DFT results

## WN (space group Fm-3m)
revPBE results
remark: doubtful: it includes the strain energy of another functional's geometry
total energy with respect to the WC structure type: 405.6 meV atom⁻¹